At the HSE level, the (11-20) surface of InGa4As2Sb3 [R3m] (film 6.4 angstroms in thickness) (remark: doubtful: it includes the strain energy of another functional's geometry) shows a specific surface energy of 0.55 J m-2.
At the r²SCAN level, the (10-10) surface of Sc2TiZn6 [P6/mmm] (film 6.4 angstroms in thickness) shows a specific surface energy of 1.62 J m-2.